transition-state theory on optB88-vdW//r2SCAN+rVV10 predicts that the reaction Ru(dmbd)(CO)2* + H2 → Ru(dmbd)(CO)2(H2) (which leaves the surface) on a-HfO₂ with 6.7 OH groups per nm² after chemisorption of Ru(DMBD)(CO)₃ as Ru(DMBD)(CO)₂* with loss of CO (1.19 nm² supercell, gas pressure 10 Pa) (remark: not checked against measurements; one patch of a glass that a learned potential made; the precursor's own reaction is doubtful) has a lg(r_net / s⁻¹) per site, competing pathways excluded, T = 150 °C of -3.2, a lg(r_net / s⁻¹) per site, competing pathways excluded, T = 250 °C of -1.5, a lg(r_net / s⁻¹) per site, competing pathways excluded, T = 350 °C of -0.5 and a lg(r_net / s⁻¹) per site, competing pathways excluded, T = 450 °C of 0.2.
transition-state theory on optB88-vdW//r2SCAN+rVV10 predicts that the reaction CH3O3S* → CH3O2S* + O* at a full inhibitor layer of methanesulfonic acid (bound by MeSO3H → CH3SO3* + ½ H2; 5.6 per nm²) on pristine TiN(100) (1.78 nm² supercell) (remark: r2SCAN+rVV10 missed its lab check on layers' densities and losses; faster ways of decomposing weren't searched; the product can fall back, so it assumes a further step that takes 1 s; the products may lie far above their lowest places; with estimated vibrations) has a lg(r_net / s⁻¹) per site, competing pathways excluded, T = 150 °C of -15.0, a lg(r_net / s⁻¹) per site, competing pathways excluded, T = 250 °C of -12.1, a lg(r_net / s⁻¹) per site, competing pathways excluded, T = 350 °C of -10.1 and a lg(r_net / s⁻¹) per site, competing pathways excluded, T = 450 °C of -8.7.
transition-state theory on HSE06-D3(BJ)//r2SCAN+rVV10 predicts that the reaction Si(OH)(OtBu)3 → C12H27O4Si* + H* (by O-H scission, and then H2O leaves to the gas; Si(OH)(OtBu)3 = tris(tert-butoxy)(hydroxy)silane) at a full inhibitor layer of (dimethylamino)trimethylsilane (bound by SiMe3(NMe2) + H* → SiC3H9* + C2H7N; 2.8 per nm²) on amorphous SiO₂ with 4.1 OH/nm² (1.45 nm² supercell, gas pressure 10 Pa) (remark: not checked against measurements; a higher saddle may lie on the way; an unconfirmed saddle; one patch of a glass that a learned potential made; the slab has a lower form; with estimated vibrations) has a lg(r_net / s⁻¹) per site, competing pathways excluded, T = 150 °C of -30.6, a lg(r_net / s⁻¹) per site, competing pathways excluded, T = 250 °C of -25.4 and a lg(r_net / s⁻¹) per site, competing pathways excluded, T = 350 °C of -21.9.
transition-state theory on r2SCAN+rVV10 gives the reaction Ru(tmm)(CO)3 → C7H5O3Ru* + H* (by C-H scission; Ru(tmm)(CO)3 = tricarbonyl(trimethylenemethane)ruthenium) on H-terminated Ru(0001) with one H atom in every fcc hollow (1.01 nm² supercell, gas pressure 10 Pa) (remark: this method missed its lab check on sticking probabilities; another reaction may be faster; assumes that the H is carried off; with estimated vibrations) a lg(r_net / s⁻¹) per site, competing pathways excluded, T = 150 °C of -18.6, a lg(r_net / s⁻¹) per site, competing pathways excluded, T = 250 °C of -15.2, a lg(r_net / s⁻¹) per site, competing pathways excluded, T = 350 °C of -12.9 and a lg(r_net / s⁻¹) per site, competing pathways excluded, T = 450 °C of -11.2.
transition-state theory on rev-vdW-DF2//r2SCAN+rVV10 predicts that the reaction [C5H14NSi]* + AlEt3 → Et* + [C5H14NSi]AlEt2* (AlEt3 = triethylaluminium) at a full inhibitor layer of (dimethylamino)trimethylsilane (bound by SiMe3(NMe2) → SiC5H14N* + ½ H2; 2.0 per nm²) on bare W(110) (1.48 nm² cell, gas at 10 Pa) (remark: not checked against measurements; the product can fall back, so it assumes a further step that takes 1 s; with estimated vibrations) has a lg(r_net / s⁻¹) per site, competing pathways excluded, T = 150 °C of -20.4.
transition-state theory on r2SCAN+rVV10 predicts that the reaction [C3H2N2]H* + Ru(EtCp)2 → [C3H2N2]Ru(EtCp)* + EtCpH (Ru(EtCp)2 = bis(ethylcyclopentadienyl)ruthenium) at a full inhibitor layer of imidazole (bound by imidazole → C3H3N2* + ½ H2; 6.1 per nm²), less one molecule per cell, on clean copper (111) surface (1.48 nm² supercell, gas pressure 10 Pa) (remark: not checked against measurements; a higher saddle may lie on the way; a spectator ligand has slipped on or left its metal; an unconfirmed saddle; the separated products may be too high; with estimated vibrations) has a lg(r_net / s⁻¹) per site, competing pathways excluded, T = 150 °C of -34.8, a lg(r_net / s⁻¹) per site, competing pathways excluded, T = 250 °C of -28.2 and a lg(r_net / s⁻¹) per site, competing pathways excluded, T = 350 °C of -23.8.